DFT results

Nd₃MnGaS₇ [P6₃, No. 173] was studied in r2SCAN, where its rms displacement at 298 K (S, c) equals 0.093 Å and its rms displacement at 298 K (S, perpendicular to c) equals 0.091 Å. Within r2SCAN, BaLa₂ZnS₅ [I4/mcm, No. 140] is found to have a rms displacement at 298 K (S, c) of 0.101 Å and a rms displacement at 298 K (S, perpendicular to c) of 0.106 Å. Within r2SCAN+U, layered LiCrO₂ [R-3m, No. 166] (at T = 300 K) is found to have a cubic forces at classical thermal displacements percent of harmonic of 15, a four phonon percent of heat carrying phonons scattering of 21 and a tunnelling percent of conductivity of 2. Within r2SCAN+U, NiMn₂Ti₃(PO₄)₆ [R3, No. 146] (at T = 300 K) is found to have a lattice thermal conductivity within one 100 nm grain (a) of 1.9 W/(m K), a lattice thermal conductivity within one 100 nm grain (b) of 1.9 W/(m K) and a lattice thermal conductivity within one 100 nm grain (c) of 1.7 W/(m K). Within PBEsol + SOC, NiAs-type NiBi is found to have a highest phonon energy of 28 meV. MnPS₃ [P-31m, No. 162] (at T = 300 K) was studied in r2SCAN+rVV10, where its frequency below which heat is carried in 100 nm grains (50%) equals 60 cm-1 and its frequency below which heat is carried in 100 nm grains (90%) equals 117 cm-1. olivine-type Mg2SiS4 [Pnma] was studied in r2SCAN, where its rms displacement at 298 K (Mg, a) equals 0.106 Å, its rms displacement at 298 K (Mg, b) equals 0.107 Å, its rms displacement at 298 K (Mg, c) equals 0.103 Å, its rms displacement at 298 K (Si, a) equals 0.086 Å, its rms displacement at 298 K (Si, b) equals 0.087 Å and its rms displacement at 298 K (Si, c) equals 0.074 Å. Within r2SCAN, Rb₂LiAsO₄ [Cmc2₁, No. 36] is found to have a highest polar longitudinal frequency of 875 cm-1. Within r2SCAN + SOC, valence-band holes in PbTe₂ [Pa-3, No. 205] (remark: The undoped crystal's own electrons and holes change the coefficient by 10 μV/K or more up to 10¹⁹ per cm³ at 300 K, up to 10¹⁹ at 600 K and up to 10²⁰ at 900 K, and the second set's often at heavier doping and lower temperature too. Those values hang on the gap, and on giving electrons and holes the same relaxation time. r2SCAN can close a real gap. HSE06 gives these bands no gap) is found to have a highest power factor over relaxation time (300 K) of 2.0 ×10¹⁰ W/(m K² s), a highest power factor over relaxation time (600 K) of 7.0 ×10¹⁰ W/(m K² s) and a highest power factor over relaxation time (900 K) of 15 ×10¹⁰ W/(m K² s). Within r2SCAN + SOC, holes in Y2SiO4Se [Pbcm] is found to have a Seebeck coefficient at 300 K (doping 1e+18 per cm³) of 670 μV/K, a Seebeck coefficient at 300 K (doping 1e+19 per cm³) of 472 μV/K, a Seebeck coefficient at 300 K (doping 1e+20 per cm³) of 276 μV/K and a Seebeck coefficient at 300 K (doping 1e+21 per cm³) of 87 μV/K. Y₂MnSnO₆ [R3, No. 146] was studied in r2SCAN+U, where its rms displacement along one axis at 0 K (Y) equals 0.036 Å, its rms displacement along one axis at 0 K (Mn) equals 0.044 Å, its rms displacement along one axis at 0 K (Sn) equals 0.031 Å and its rms displacement along one axis at 0 K (O) equals 0.056 Å. LaAgMgTe₃ [P2₁/m, No. 11] was studied in r2SCAN+rVV10, where its rms displacement at 298 K (Mg, a) equals 0.127 Å, its rms displacement at 298 K (Mg, b) equals 0.127 Å, its rms displacement at 298 K (Mg, c) equals 0.133 Å, its rms displacement at 298 K (Te, a) equals 0.113 Å, its rms displacement at 298 K (Te, b) equals 0.102 Å and its rms displacement at 298 K (Te, c) equals 0.106 Å.